Computed values

Compound & Symmetry & System & Theory & Result \\
\hline
Zr4PbC2Se & P-6m2 & on the lattice of Zr4SnC2Se & r2SCAN & N(E) within ~0.2 eV of EF 0.332 states/eV per atom; Voigt–Reuss–Hill shear modulus 93.96 GPa; Young's modulus E in the Hill approximation 232.8 GPa; c11 266.7 GPa; c12 84.98 GPa; c13 90.77 GPa \\
MgRhCo2C & #123 & under biaxial strain of +2.25% in the (001) plane, other dimensions fixed & r2SCAN & N(E) within ~0.2 eV of EF 0.503 states/eV per atom; spin polarisation in the vicinity of the Fermi level -15.80 %; highest spin magnetic moment among all atomic sites 1.407 μB \\
Cu2SiSe4 & #121 & under biaxial strain of +2.4% in the (110) plane & HSE06 & N(E) within ~0.2 eV of EF 0.624 states/eV per atom \\
Sr2Ga2Bi & #65 & in the unit cell of Sr2Sn2Bi & BLYP & N(E) within ~0.2 eV of EF 0.663 states/eV per atom \\
BaInO3 & Pm-3m & - & r2SCAN & N(E) within ~0.2 eV of EF 0.951 states/eV per atom; Voigt–Reuss–Hill shear modulus 54.75 GPa; Young's modulus E in the Hill approximation 141.8 GPa; c11 217.7 GPa; c12 64.25 GPa; c44 43.58 GPa \\
TaFe4Cd & #216 & - & AM05 & N(E) within ~0.2 eV of EF 0.704 states/eV per atom; spin polarisation in the vicinity of the Fermi level 15.66 %; highest spin magnetic moment among all atomic sites 1.816 μB \\
ZrTiGeSi3 & #5 & [001] axis strained uniaxially by +2.4% & PBEsol & N(E) within ~0.2 eV of EF 0.367 states/eV per atom; strain energy 7.327 meV/atom; uniaxial tensile stress (negative in compression) 6.513 GPa \\
HfZrTiSe6 & #8 & under uniaxial strain of +2% in the [100] direction, other dimensions fixed & rev-vdW-DF2 & N(E) within ~0.2 eV of EF 0.171 states/eV per atom; strain energy 2.990 meV/atom; uniaxial tensile stress (negative in compression) 2.132 GPa \\